Crystal	Symmetry	Theory	Result
ZrBi	Cmcm	r2SCAN meta-GGA	calculated density 9.83 g/cc; energy relative to the most stable decomposition products -58 meV atom⁻¹; cohesive energy 4.46 eV/atom; Fermi-level density of states 0.62 per eV per atom
Cu11K2S7	C2, no. 5	r2SCAN meta-GGA	calculated density 4.83 g/cc; cohesive energy 3.66 eV/atom; Fermi-level density of states 0.237 per eV per atom
RhV	P4/mmm, no. 123	r2SCAN meta-GGA	calculated density 9.53 g/cc; energy relative to the most stable decomposition products 43 meV atom⁻¹; cohesive energy 5.46 eV/atom; Fermi-level density of states 1.04 per eV per atom
GaAcGe	Imma, no. 74	DFT (PBEsol)	calculated density 8.22 g/cc; Fermi-level density of states 0.28 per eV per atom